DFT results

We ran TASK on Sr2PbO4-type Cd₂SnO₄ and found that its calculated widest gap near the Fermi level is 1.975 eV and its calculated gap between filled and empty levels is 1.975 eV.
When a neutral molybdenum vacancy (site 3 of 3) in Mo₃VS₅Se₃ in P3m1 (supercell of 36 atoms) is calculated with HSE06+D3(BJ) (remark: doubtful: the cells may be in different spin or electronic states, so their differences needn't come from the stated change), the density of states within about 0.4 eV of the Fermi level is 0.136 states/eV per atom, the spin polarisation near the Fermi level is -5.68 % and the net spin moment of the cell is 3.737 μB.
We ran PET-OMat-S (machine-learned potential) on HfPtSi₂ (010) in Pmn2₁ (film thickness 5.7 Å) and found that its surface energy is 1.43 J/m2.
When hafnium substituting for titanium in TiV₅ in C2/m (site fraction 1/4) is calculated with r2SCAN+D3(BJ)-ATM, the density of states within about 0.4 eV of the Fermi level is 1.488 states/eV per atom.
We ran r2SCAN on CsK₃Te₂Cl₈I₄ in P-4m2 and found that its onset of strong absorption (10 per μm) is 2.345 eV, its reflectance at 589 nm is 21.36 %, its refractive index at 589 nm is 2.719, its extinction coefficient at 589 nm is 0.004, its refractive index at 193 nm is 1.293 and its extinction coefficient at 193 nm is 0.335.
We ran PET-OMat-S (machine-learned potential) on a neutral chromium-on-tin antisite in CrPd₆Sn in P4/mmm (32-atom supercell, referenced to the pure elements) and found that its formation energy is 1.72 eV.
When gold substituting for silver in CaMgAgGa in F-43m (site fraction 1/8) is calculated with r2SCAN, the lattice constant a is 6.967 Å, the mean distance from the doped site to its 8 nearest neighbours is 2.983 Å and the change in volume per atom is -0.215 %.
We ran SG4 on the (101) surface of Pd5AgZn4 in P4/mmm (11.4 Å film) and found that its work function is 4.10 eV.
We ran r2SCAN on gallium substituting for cadmium in AgCuCdSiSe₄ in I-4 (site fraction 1/4) and found that its lattice constant a is 5.842 Å, its lattice constant c is 11.19 Å, its mean distance from the doped site to its 4 nearest neighbours is 2.626 Å and its change in volume per atom is -0.287 %.
When zinc substituting for copper in Cu₂HgSnS₂Te₂ in C2 (site fraction 1/8) is calculated with r2SCAN+SOC, the density of states within about 0.4 eV of the Fermi level is 0.215 states/eV per atom.
When La₂LuScO₆ in P3m1 is calculated with r2SCAN, the electron effective mass is 1.29 m_e.
We ran SevenNet-0 (machine-learned potential) on the (100) surface of Y2IrNiAl in Imm2 (6.2 Å film) and found that its surface energy is 1.24 J/m2.